Calculated properties

At the r2SCAN on r2SCAN+rVV10 geometries level, a C atom (bonded to H, O and 2 C; one of 4 alike) of intact adsorbed Ti(OiPr)4 on bare cubic TaN(100), distorted (coverage 0.65 per nm²) (remark: the thin slab distorts; the surface is metastable, as it has a lower form; the hole is probably overscreened in this small cell) shows a Bader charge of C with the core hole (hole charge included) of -0.56 e and a Bader electrons gained by the adsorbate upon core-hole creation (overestimates the charge transfer) of 0.55.